Calculated properties

We ran DFT-PBEsol on Sn diffusion along the (10-12)[1-210] symmetric tilt grain boundary in hcp Ru (remark: the same calculation in r2SCAN missed its lab check) and found that its Q along [1-210] (formation + migration) is 3.89 eV, its Q along [10-1-1] (formation + migration) is 4.45 eV, its activation energy in the easiest direction minus the bulk value is -1.17 eV and its activation energy in the easiest direction minus the bulk value, plus the segregation energy is -1.72 eV.
When W migration along the fcc Rh Σ11 (113)[1-10] symmetric tilt GB is calculated with DFT-r2SCAN (remark: this method missed its lab check), the Q along [1-10] (formation + migration) is 2.63 eV, the Q along [33-2] (formation + migration) is 3.61 eV, the activation energy in the easiest direction minus the bulk value is -1.54 eV and the activation energy in the easiest direction minus the bulk value, plus the segregation energy is -1.54 eV.